Rh$_{2}$MnSb [I4/mmm, no. 139]; r2SCAN meta-GGA; crystallographic density D$_{x}$ 10.38 g/cc; energy relative to the most stable decomposition products 29 meV/atom; atomisation energy per atom 4.66 eV atom⁻¹; DOS(E$_{F}$) 0.32 per eV per atom
RhPO$_{4}$ [Cmcm, no. 63]; r2SCAN meta-GGA; crystallographic density D$_{x}$ 5.15 g/cc; energy relative to the most stable decomposition products 11 meV/atom; atomisation energy per atom 5.07 eV atom⁻¹
CsSc$_{8}$Ge$_{4}$N$_{3}$ [P4/mmm, no. 123]; r2SCAN meta-GGA; crystallographic density D$_{x}$ 4.16 g/cc; energy relative to the most stable decomposition products 223 meV/atom; atomisation energy per atom 5.04 eV atom⁻¹; DOS(E$_{F}$) 0.42 per eV per atom
CaY$_{4}$AgAlBi [Ima2, no. 46]; r2SCAN meta-GGA; crystallographic density D$_{x}$ 5.52 g/cc; energy relative to the most stable decomposition products 34 meV/atom; atomisation energy per atom 3.92 eV atom⁻¹; DOS(E$_{F}$) 0.64 per eV per atom
BaMn$_{4}$FeGeAs$_{2}$ [P4/mmm, no. 123]; r2SCAN meta-GGA; crystallographic density D$_{x}$ 6.23 g/cc; energy relative to the most stable decomposition products 88 meV/atom; atomisation energy per atom 3.77 eV atom⁻¹; DOS(E$_{F}$) 0.39 per eV per atom
Li$_{4}$Sc$_{3}$Zr$_{7}$Ir$_{8}$Cu$_{3}$Sn$_{6}$Sb$_{4}$ [Pm, no. 6]; r2SCAN meta-GGA; crystallographic density D$_{x}$ 9.56 g/cc; energy relative to the most stable decomposition products 29 meV/atom; atomisation energy per atom 5.32 eV atom⁻¹; DOS(E$_{F}$) 0.04 per eV per atom
Na$_{3}$SeS$_{2}$ [P$\bar{6}$2m, no. 189]; r2SCAN+rVV10; crystallographic density D$_{x}$ 2.55 g/cc; energy relative to the most stable decomposition products 19 meV/atom; atomisation energy per atom 3.03 eV atom⁻¹
tetragonal LiMnO$_{2}$ [I4$_{1}$/amd, no. 141]; r2SCAN+U; crystallographic density D$_{x}$ 4.22 g/cc; energy relative to the most stable decomposition products 17 meV/atom; vs experiment: LiMnO2 (orthorhombic, Pmmn): density 4.2 g/cm³